clean ruthenium (0001) surface, reaction HfCp2Cl2 → Hf(C5H5)2Cl* + Cl* (HfCp2Cl2 = dichlorobis(cyclopentadienyl)hafnium) at a full inhibitor layer of bis(dimethylamino)dimethylsilane (bound by SiMe2(NMe2)2 → SiC6H17N2* + ½ H2; 1.9 per nm²), less one molecule per cell,, 1.57 nm² supercell by r²SCAN+rVV10 (remark: not checked against measurements; from a constrained structure, not a true saddle) → transition-state energy relative to the separated reactants -0.76 eV, energy barrier with respect to the adsorbed state 0.47 eV, inhibitor-induced shift in transition-state energy (inhibited minus uninhibited surface, each at its best site) 1.49 eV
NbF5·(CH3)3CNH2 adduct preceding gas-phase protolysis to Nb((CH3)3CNH)F4 and HF, S = 0 by ωB97X-D3(BJ) → Nb–F distance (bond broken in the reaction) 1.88 Å, Nb-F MBO (bond broken on reaction) 0.92, H–N distance (bond broken in the reaction) 1.02 Å, H-N MBO (bond broken on reaction) 0.95, Nb-N internuclear distance for the bond formed in going from reactants to products 2.32 Å, Nb-N Mayer bond order (bond formed by the reaction) 0.41
surface-bound Al(CH3O)I2 on aluminum-terminated Al3Ta(110) by detailed balance with unit sticking on r²SCAN+rVV10//rev-vdW-DF2 (remark: the same calculation in rev-vdW-DF2 missed its lab check on binding energies) → log10(k_des/s⁻¹) at 200 °C -15.4, log10(k_des/s⁻¹) at 300 °C -9.6, log10(k_des/s⁻¹) at 400 °C -5.5
reaction of adsorbed cyclo[CH(O)CH2CH2CHCHCH] with adsorbed O to adsorbed cyclo[CH(O)CH2CHCHCHCH] and OH on Mo(110) by harmonic transition-state theory on rev-vdW-DF2 (remark: this method missed its lab check on barriers) → lg(kf/s⁻¹) at 200 °C, site-normalised, unit coverages -1.3, lg(kf/s⁻¹) at 300 °C, site-normalised, unit coverages 1.1, lg(kf/s⁻¹) at 400 °C, site-normalised, unit coverages 2.9, log10 kb (s⁻¹ per site, unit coverages) at 300 °C 5.9
HfCp2Cl2 adsorbed on bare β-Mo2N(001), adsorbed as the whole molecule, 0.69 per square nanometre by r²SCAN+rVV10 (remark: the surface is metastable, as it has a lower form; at best metastable, as a reacted form is lower in r2SCAN+rVV10) → largest adsorption-induced change in C-H bond length 0.039 Å
interstitial H in amorphous InGaZnO4 (cooled at 270 K/ps), 168-atom sample no. 6 by HISS + transition-state theory with r²SCAN prefactors (remark: a learned potential made the glass; the activation energy is too high, to judge by measurements) → log10 of the defect diffusion coefficient in cm²/s for charge state +1 at 100 °C -21.3, log10 of the defect diffusion coefficient in cm²/s for charge state +1 at 200 °C -17.1, log10 of the defect diffusion coefficient in cm²/s for charge state +1 at 300 °C -14.3, log10 of the defect diffusion coefficient in cm²/s for charge state +1 at 400 °C -12.5
one In atom on free-standing pristine monolayer GaS, where it lands by r²SCAN+rVV10 → Bader charge of In 0.62 e, atomic moment of indium by Hirshfeld analysis 0.17 μB, total magnetic moment 1 μB, distance of closest approach between In and S atoms 2.96 Å
monoclinic HfO2 in P21/c, Mg on Hf's site next to a vacancy of O, in its lowest form at each charge by r2SCAN (remark: not checked against measurements) → lowest eigenvalue of the elastic dipole tensor in charge state 0 (positive for lattice expansion) -6.2 eV, intermediate principal elastic dipole component, charge 0 (sign convention: positive = expansive) -2.6 eV, elastic dipole tensor, max. principal value (q = 0, > 0 for expansion) 1.5 eV
Cl-terminated Si(100)-(2×1), one Cl per dimer atom, etch step Cl2(g) → Cl (held as an anion, near the surface but with no covalent bond to it) + Cl (on the site's own Si and its neighbour Si), with the surface's Si-Si parted (the first reaction of Cl2 near the Si-Si back bond of (*Si)2(*SiCl)SiCl), 1.18 nm² surface cell by r²SCAN+rVV10 (remark: this method missed its lab check on barriers; another bond may react more easily) → reaction barrier with respect to the adsorbed reactant 0.64 eV, transition-state energy relative to the separated reactants 0.46 eV, reverse activation barrier, Ea,rev 0.73 eV, effective barrier, defined as the largest rise from any state to a later state 0.64 eV
methylated amorphous SiO2 (a model of SiOCH), with 2.8 Si-CH3 and 1.4 OH per nm², reaction O-H* + SnCl4 → O-SnCl3* + HCl, 1.45 nm² cell by ωB97M-V//r²SCAN+rVV10 (remark: r2SCAN+rVV10 missed its lab check on barriers; one patch of a glass that a learned potential made; the slab may have a lower form) → energy barrier with respect to the adsorbed state 0.96 eV, transition-state energy relative to the separated reactants 0.35 eV
unsupported 6-cation-layer slab model of the rutile (P42/mnm) TiO2 (101) surface, 2×1 slab model with a 50 Å² cross section, 2 HCl added to each of its two faces by PBEsol on r²SCAN+rVV10 geometries (remark: not checked against measurements) → surface energy γ (mean of both faces, relative to the crystal and free HCl at 0 K) 0.16 J/m^2, E_ads per HCl on the clean slab (negative if exothermic) -1.510 eV
beta′-molybdenum trioxide in P21/c, monoclinic by optB88-vdW//rev-vdW-DF2 (remark: not checked against measurements) → enthalpy of formation at 298 K from solid Mo and O2 gas at 1 bar (harmonic approximation) -2.124 eV per atom